| Crystal | System | Functional | Remark | E_seg relative to a substitutional site in bulk CuAl2 (negative if bound) [eV] |
|---|---|---|---|---|
| Mo replacing Cu at the (211) twin in θ CuAl2 | solute on the Cu site 2.8 Å away from the interface plane, boundary area of 0.74 nm² per solute atom | r²SCAN | not checked against measurements | -0.35 |
| θ-CuAl2(001) (Al-terminated)/WC-type TaN(0001) (N-terminated) CSL interface with Co in place of Cu | solute replacing the most open Cu atom, one per 1.08 nm², 3:15 surface-cell coincidence, 15° rotation, strain on TaN 0.1% and -3.7% | r²SCAN | not checked against measurements; an idealized interface, with no sites tried inside the TaN | 0.48 |
| W substituting for Al at the coincidence interface of Al-terminated θ-CuAl2(001) with Ti(0001) | solute replaces Al, solute–interface distance 1.2 Å, concentration 1 atom per 1.08 nm², surface meshes matched 3:15, azimuthal rotation 15°, epitaxial strains in Ti of 0.1% and -3.6% | r²SCAN | not checked against measurements; an idealized interface, with no sites tried inside the Ti; the partner has distorted; the host has moments that may be an artifact; the interface was relaxed in a higher electronic state | -0.79 |